Simulation summary

Crystal & Space group & Case & Theory & Remark & Result \\
\hline
clean Ru(10-10) + 8.7 O/nm² & - & recoil ejection of O from the surface, outermost surface O, 3-fold coordinated to Ru, one run after a 6.022 eV kick straight out along the normal, lateral cell area 0.92 nm², 0 K & r2SCAN molecular dynamics & - & kinetic energy of the O along the normal (at 6.59 fs) 4.50 eV; kinetic energy of the O along the normal (at 14.89 fs) 2.44 eV; kinetic energy of the O along the normal (at 25.74 fs) 1.31 eV; kinetic energy of the O along the normal (at 39.44 fs) 0.68 eV; kinetic energy of the O along the normal (at 61.82 fs) 0.35 eV \\
β-phase Si$_3$N$_4$(0001) at coverages of 6.0 NH$_2$ nm⁻² and 6.0 NH nm⁻² & - & reaction Ga-N-H* + AlMe3 → Ga-N-AlMe2* + CH4 (next cycle's ligand exchange; following N-H* + GaMe3 → N-GaMe2* + CH4 and then N-GaMe2* + NH3 → N-GaMe(NH2)* + CH4 and then N-GaMe(NH2)* + NH3 → N-Ga(NH2)2* + CH4; the grafted Ga is bonded to one N and one NH2 of the surface), computational cell spanning 1.50 nm^2 & HSE06-D3(BJ)//r2SCAN+rVV10 & - & calculated gap of the thin slab with its surface states (before the step) 4.24 eV; highest occupied level of the slab (before the step, relative to vacuum) -5.10 eV; lowest unoccupied level of the slab (before the step, relative to vacuum) -0.86 eV; calculated gap of the thin slab with its surface states (at the transition state) 4.34 eV; calculated gap of the thin slab with its surface states (after the step, with any gaseous product gone) 4.25 eV; highest occupied level of the slab (after the step, with any gaseous product gone, relative to vacuum) -5.21 eV \\
amorphous indium-gallium oxide (1:2 In:Ga) & - & In atom (bonded to 6 O; 3.59 Å from the defect) at an O vacancy holding one H (charge +1; as H on metal; the missing O was bonded to 2 In and 1 Ga; nearest metals Ga at 1.9 Å, In at 2.7 Å, Ga at 3.0 Å, Ga at 3.2 Å and In at 3.2 Å) & r²SCAN & such values missed their lab check, which had only other elements; a learned potential made the glass & quadrupole coupling C_Q of ¹¹⁵In -185 MHz; field-gradient asymmetry η 0.85 \\
glassy ZnSnO$_3$ & - & reaction Sn-O + HF → Sn-F + H-O of one molecule with one Sn-O bond, attack on Sn with 5 O ligands, at one bond of length 2 Å selected for a low TS, leaving O attached to 2 Sn and 1 Zn at 126° and 132° relative to the bond & rev-vdW-DF2 on r2SCAN+rVV10 geometries & the same calculation in r2SCAN+rVV10 missed its lab check on reaction energies; a learned potential made the glass; the search is unsure in glasses with a metal; the molecule falls apart with no barrier; the attacked bond doesn't fully break & reaction energy (from the free gas and the empty glass, negative if favourable) 0.09 eV \\
amorphous indium-zinc oxide (1:5 In:Zn) & - & O atom (neighbours Zn at 1.96 Å (which has 5 O), Zn at 2.00 Å (4 O), In at 2.10 Å (5 O), In at 2.35 Å (6 O)), quenched, defect-free, sample ID 6 & LAK ΔSCF on r2SCAN geometries & not checked against measurements; a learned potential made the glass & core-level O 1s binding-energy shift (relative to its element's mean in the defect-free film) -0.25 eV \\
fluorine-terminated rutile SnO$_2$(110) at 9.3 F nm⁻² & - & reaction Sn* + 4 F* + 4 SiBr4(g) → Sn vacancy + SnBr4(g) + 4 SiFBr3(g) at a top Sn atom (originally bonded to 5 O and 1 F), in-plane supercell area: 1.29 nm2 & RPBE//r2SCAN+rVV10 & r2SCAN+rVV10 missed its lab check on which materials etch; sensitive to the slab's thickness & overall reaction energy per atom removed -1.22 eV \\
a shorted capacitor of polar (Pca21) ZrO2 (001) between Hf(0001) electrodes & - & 8 cation planes thick, hcp Hf strained to fit the film, abrupt single-domain model, polarization counted from cubic fluorite & r2SCAN+rVV10 & this method missed its lab check; includes any change in the interface's bonding & change in the electron barrier on polarization switching (pointing away from the electrode minus toward it) 0.15 eV; effective screening length 0.012 Å \\
splitting of surface-bound WOCl$_4$ into adsorbed WOCl$_3$ and one chlorine adatom on the silicon-terminated (112) face of tetragonal WSi$_2$ precovered with 12.1 oxygen atoms per square nanometer & - & periodic surface cell of 1.24 square nanometres & optB88-vdW//rev-vdW-DF2 & the same calculation in rev-vdW-DF2 missed its lab check on clean surfaces' barriers; the surface itself rearranges; the layer rearranges into a higher form than its reference, and a lower one may exist; an adsorbed state may be short-lived; the barrier may be far too high, as the path may not begin at the reactant's lowest pose; may include a further rebuilding of the surface; a lower path, on which other bonds change too, may exist & reverse activation barrier from the separately adsorbed products 0.81 eV \\
m-hafnia & - & Nb$_{Hf}$–Zr$_{Hf}$, charge state -1, total spin 1, approximate point group C1 & DD-PBE0 on HSE06 geometries & - & net spin on all the Hf atoms 0.08 electrons; net spin on all the Nb atoms 1.48 electrons; net spin on all the O atoms 0.42 electrons; net spin on all the Zr atoms 0.02 electrons \\
monoclinic ZrO2 & P21/c & Ag on Zr's site, charge -2, spin 1/2, about C1 symmetry, nucleus: O with 3 Zr at 2.15 to 2.23 Å and 1 Ag at 2.21 Å, 2.21 Å from the atom with the most spin & HSE06 & - & net p spin on the atom (in its PAW sphere) 0.104 electrons \\
gaseous CoF(iPr-amd) & - & name: (N,N'-diisopropylacetamidinato)fluorocobalt & ωB97M-V without VV10//ωB97X-D3(BJ) & - & dipole moment 5.73 D \\
HfN (hafnium nitride) & Fm-3m & Bi$_{N}$, chemical potentials bounded by the elemental phases or spontaneous vacancy formation, competing compounds not considered & r²SCAN & not checked against measurements & solution energy (Hf-rich, Bi from bulk Bi) 9.14 eV; solution energy (N-rich, Bi from bulk Bi) 10.02 eV \\